First-principles data

At the r2SCAN level, an O atom (bonded to 3 In and 1 Zn; 3.51 Å from the defect) at an O vacancy (charge +2; the missing O was bonded to 2 Ga and 1 Zn; nearest metals Zn at 2.3 Å, Ga at 2.5 Å, Ga at 2.7 Å, In at 3.3 Å and Ga at 3.8 Å) in amorphous InGaZnO4 of low density (5.24 g/cm³) (remark: not checked against measurements; a learned potential made the glass; includes a lasting rearrangement of the glass; without the cell's charged background, about 0.2 eV higher per unit of positive charge; with the core hole its sign may differ) shows an O 1s XPS binding energy shift (initial-state approximation) referenced to the mean of all O sites in the defect-free film of -0.06 eV and an initial-state oxygen 1s core-electron binding energy minus that of the same atom without the defect of 0.07 eV.